Simulation summary

- Ru (space group P63/mmc), cleavage through a sheet of Zn on Ru sites in the (0001) plane, 3.95 Zn atoms/nm² (1 per 4 primitive surface cells), charge-neutral supercell, cleaved between atomic layers 2.13 Å apart: RPBE on rescaled r2SCAN geometries (remark: the same calculation in r2SCAN missed its lab check; may be of another magnetic state) change in relaxed work of separation per Zn atom (bulk-to-surface segregation energy, negative if embrittling) -1.26 eV, relative change in relaxed work of separation with respect to the pure crystal -16.1 %
- NiSi2 (space group Fm-3m), dissolved Rh, Δμi ≤ 0 and vacancy E_f ≥ 0 as the only bounds on the rich limits, no limits from other compounds: optB86b-vdW on r2SCAN geometries (remark: the same calculation in r2SCAN missed its lab check; this route is in doubt) equilibrium activation energy for diffusion by the Ni vacancy mechanism, relative to its most stable site (Ni-rich limit) 6.69 eV, equilibrium activation energy Q for diffusion via Ni vacancies in the Si-rich limit, measured from its lowest-energy site 4.88 eV
- wurtzite GaN with Ca on 16.7% of the cation sites and Zr on 16.7% of the cation sites, (0001) film at +2% biaxial strain, one quasi-random Ga32Ca8Zr8N48 cell: r2SCAN+rVV10 (remark: this method missed its lab check) high-frequency dielectric constant perpendicular to the c axis 6.07, εzz^∞ (z ∥ c) 6.10
- tetragonal O3SrTi (space group I4/mcm), Pt-on-Ti substitution (Pt_{Ti}), overall spin moment 0 μB when the defect charge is 0, 1 μB when it is -1: HISS (remark: depends on the cell's size; may include a distortion of the host itself; from an extrapolated curve; such barriers missed their lab check, and real ones can be far lower) Marcus activation energy for electron capture by the defect in charge state 0 0.24 eV, ΔEb for h⁺ capture (Marcus), initial charge state -1 0.79 eV
- one He atom on free-standing monolayer 1H-MoS2 with O in place of one S of the upper face: RPBE-D3(0) on r2SCAN+rVV10 geometries (remark: r2SCAN+rVV10 missed its lab check on the few such cases measured) E_ads in the upper-side physisorption well (negative = bound) -0.033 eV
- ordered Hf0.5Zr0.5O2 (space group Pc), N-on-O substitution (N_{O}), on the O sublattice with 1 Hf and 2 Zr neighbours, average bond length 2.11 Å, total magnetization 0 μB for q = +3 and 1 μB for q = +2, in a metastable structure at q = +2: DD-r2SCAN (remark: it has rearranged away from the named sites; a lower electronic state was found; such values missed their lab check) vertical PL energy, conduction band electron captured by the defect at q = +3 0.67 eV
- amorphous In-Ga oxide (In:Ga = 2:1), O atom (bonded to 2 In and 1 Ga; 2.94 Å from the defect) at an O vacancy holding one H (charge -1; as H on metal; the missing O was bonded to 4 In; nearest metals In at 2.0 Å, In at 2.2 Å, In at 2.4 Å, In at 2.6 Å and Ga at 3.4 Å): LAK on r2SCAN geometries (remark: such values missed their lab check; a learned potential made the glass; it may ionize in a larger cell; metals trap two of the electrons, and in HSE06 such forms are almost never as stable as charge +1; includes a lasting rearrangement of the glass) C_Q(¹⁷O) 3.91 MHz
- HfSiO4 (space group I41/amd), La on Hf's site next to Y on Hf's site, in its lowest form at each charge: HSEsol (remark: the supercell may bias an open shell's anisotropy; not checked against measurements) minimum principal component of the elastic dipole tensor, charge state +1, Fermi level at the valence band maximum (positive for expansion) 34.7 eV, intermediate principal value of the elastic dipole tensor (positive = expansive) for charge state +1, Fermi level at the VBM 40.8 eV, largest principal value of the elastic dipole tensor in charge state +1 with the Fermi level at the VBM (positive for lattice expansion) 46.9 eV
- the reaction CH3CH2OH* → CH3CH2O* + H* on Ir(111) precovered with 1.9 (EtCp) per nm², 1.61 nm² cell: r2SCAN+rVV10//rev-vdW-DF2 (remark: the same calculation in rev-vdW-DF2 missed its lab check on clean surfaces' barriers; any barrier to entering the layer is left out) Ea,app (from the gas-phase reactant) -0.08 eV
- LaF3(0001) slab, ligand transfer F* + ZrCl4 → Cl* + ZrFCl3, which hands Cl to a top La atom (originally bonded to 9 F), surface area of 1.33 nm² per cell: ωB97M-V//r2SCAN+rVV10 (remark: not checked against measurements) adsorption energy of the reactant in the initial state, negative when bound -2.23 eV, ΔE_rxn (separated reactants → separated products) -0.44 eV, ΔE_rxn (separated reactants → adsorbed products, before desorption) -2.28 eV, energy to desorb the gaseous product 1.84 eV
- amorphous In-Zn oxide (In:Zn = 1:3), H that isn't a hydroxyl's at an O vacancy holding one H (charge 0; with one electron trapped on metals): HSE06 on r2SCAN geometries (remark: not checked against measurements; a learned potential made the glass; such forms are almost never the stable ones; most sites may ionize in a larger cell; some sites aren't minima in HSE06) A_iso(¹H) (avg. of 4 sites) 68 MHz, minimum isotropic ¹H hyperfine coupling constant over 4 sites 6.0 MHz, maximum isotropic ¹H hyperfine coupling constant over 4 sites 151 MHz, 1σ spread in A_iso(¹H) across 4 sites 71 MHz
- zinc-blende AlAs (space group F-43m), complex of an O-on-As substitution and an O-on-As substitution (O_{As}–O_{As}), charge +2, atom: O with 3 Al at 1.89 to 1.93 Å, part of the defect: r2SCAN ΔSCF (remark: such values missed their lab check; one k-point can split like atoms by about 0.3 eV) O 1s core-level shift with respect to O_As in the +1 charge state 0.25 eV, initial-state component of the O 1s XPS chemical shift, referenced to oxygen substituting for arsenic in the +1 charge state 0.17 eV, O 1s XPS shift due to final-state effects (referenced to oxygen substituting for arsenic in the +1 charge state) 0.08 eV
- the reaction AlCpCl* → AlCl* + (Cp)* on Al-terminated NiAl(100): RPBE//rev-vdW-DF2 (remark: this method puts whole depositions too far uphill; an adsorbate's ring lies on the surface, and has nearly left its metal) reaction energy relative to isolated adsorbed species, without coadsorbate interactions -1.21 eV
- single Pd dopant replacing a host atom 3.7 Å under the Rh(100) surface: rev-vdW-DF2 (remark: this method missed its lab check on pure metals) substitution energy E_sub (Pd on the Rh site, elemental solid reference states) 0.27 eV
- reaction Ni(CH2CHCH2)(Cp)* → Ni(cyclo[CCHCHCHCH])(CH2CHCH2)* + H* on Ni-terminated δ-Ni2Si(100) (axes b < a < c): harmonic transition-state theory on optB88-vdW//rev-vdW-DF2 (remark: the same calculation in rev-vdW-DF2 missed its lab check on barriers; an adsorbate's ring lies on the surface, and has nearly left its metal; close to its periodic image, so may depend on the cell's size; the barrier may be too low, as DFT didn't follow the whole path) log10(k1/s⁻¹), forward step, T = 200 °C -1.3, log10(k1/s⁻¹), forward step, T = 300 °C 1.3, log10(k1/s⁻¹), forward step, T = 400 °C 3.1, log10 of the reverse rate constant in s⁻¹ at 300 °C, per site at unit coverages 1.4
- first TS in water-mediated Si-Si bond cleavage of the silicon cluster SiF3-SiH(SiH3)2 in aqueous solution, 3 further explicit waters, in pure water, associative path; at this point: Si-O forms: B3LYP-D4/C-PCM interatomic distance r(Si-Si) for the bond to the departing group 2.329 Å, abs(ν_imag) 133 cm⁻¹, length of the forming Si–O bond 2.259 Å, attack angle relative to the bond to the leaving group 87 °
- wurtzite AlN (space group P63mc), Re on Al's site, charge +2, spin 1, about C3v symmetry, nucleus: N with 4 Al at 1.87 to 1.90 Å, 3.72 Å from the atom with the most spin, mean of 6 alike: PBEsol on HSE06 geometries ¹⁴N isotropic hyperfine coupling constant 0.54 MHz, ¹⁴N anisotropic hyperfine constant b (A∥ = a + 2b) 0.14 MHz, CQ(¹⁴N) 0.05 MHz, ∫(ρ↑ − ρ↓) dV over the atom's Voronoi cell 0.005 electrons
- hydrogenated amorphous silicon-carbon alloy (a-SiC:H) with 42 at.% H (model composition Si40C44H60), one He atom, at one cell's bottleneck, in a ring of 13 Si and 13 C atoms, centred 1.23 Å from the nearest atom of the undisturbed glass, closest contact He to H 1.78 Å: transition-state theory on r2SCAN+rVV10 (remark: not checked against measurements; the glass is a bond-switching model; uncertain by an order of magnitude or more; a real film may be far more permeable) log10(P in mol/m/s/Pa) for the given cell, dilute-gas regime, 25 °C -24.0, log10(P in mol/m/s/Pa) for the given cell, dilute-gas regime, 200 °C -20.1, log10(P in mol/m/s/Pa) for the given cell, dilute-gas regime, 400 °C -18.0
- [Ce(C6H4O2)2(H2O)4]⁻ anion in water, distorted dodecahedral, doublet, ligand bound by 4 phenolic O; ligand, in any protonation state: catecholate: B3LYP-D4/C-PCM with no outer waters maximum harmonic frequency ω_max 3816 cm⁻¹
- theta-Al2O3, complex of a Ga-on-Al substitution and a Mg-on-Al substitution (Ga_{Al}–Mg_{Al}), charge 0, spin 1/2, on the Al site with 4 O at a mean 1.77 Å and the Al site with 6 O at a mean 1.93 Å, about C1 symmetry, nucleus: Al with 6 O at 1.87 to 1.97 Å, 1.97 Å from the atom with the most spin: r2SCAN on HSE06 geometries (remark: HSE06, which gave the structure, may spread the hole too far) quadrupole coupling constant CQ(²⁷Al) 4.02 MHz, ∫(ρ↑ − ρ↓) dV over the atom's Voronoi cell -0.006 electrons
- single H2S molecule on unsupported monolayer h-BN with a naphthalene-shaped ten-atom nanopore whose 8 edge atoms are singly H-passivated, relaxed defect has out-of-plane asymmetry, one face labeled upper, at the transition state for passing through it: r2SCAN+rVV10 shortest contact distance d_min from H in the molecule to B in the sheet 2.49 Å, shortest contact distance d_min from S in the molecule to N in the sheet 3.18 Å, longest S–H bond in the molecule 1.342 Å, pore expansion, average in-plane shift of the nearest H atoms away from the guest 0.25 Å, pore expansion, average in-plane shift of the nearest B atoms away from the guest 0.13 Å, pore expansion, average in-plane shift of the nearest N atoms away from the guest 0.08 Å
- La- and Mo-codoped o-ZrO2 (Pca2₁), La at 6.25% and Mo at 3.12% of the cation sublattice, stress-free, single Zr29La2MoO64 special quasirandom structure, lowest-barrier path found without constraints for polarization reversal in 32 formula units: DFT (LDA) (remark: not checked against measurements) polarization switching barrier 13.3 meV per formula unit
- a free-standing (111) film of 6 cation layers cut from cubic (fluorite, Fm-3m) CeO2, 1×2 cell, bare, doped with 2 La for Ce and 1 O vacancy per 102 Å² cell, dopants in the outermost cation layer: PBEsol on r2SCAN+rVV10 geometries (remark: the same calculation in r2SCAN+rVV10 missed its lab check) relative energy of La at this site vs. the film center (negative if more stable here) -0.512 eV per La
- monoclinic O2Zr (space group P21/c), Sr-on-Zr substitution (Sr_{Zr}), overall spin moment 1 μB when the defect charge is -1, 0 μB when it is -2: DFT-r2SCAN (remark: one charge is never the lowest (negative U); the host also self-traps holes; from an extrapolated curve; such barriers missed their lab check, and real ones can be far lower) ΔEb for hole capture, q = -2 (classical, from potential energy curves along the configuration coordinate) 0.08 eV, ΔEb for h⁺ capture (Marcus), initial charge state -2 0.12 eV